DFT results

According to r2SCAN, P on C's site next to vanadium (V, which isn't a vacancy) on Si's site in 4H-SiC (space group P63mc) (4H polytype, charge +2, on the C site with 4 Si at 1.89 Å and the Si site with 4 C at 1.88 to 1.89 Å) (remark: such values missed their lab check) has a Si 2p EB(defective) − EB(pristine) in the initial-state picture for an atom 5.5 Å from the defect centre of 0.96 eV.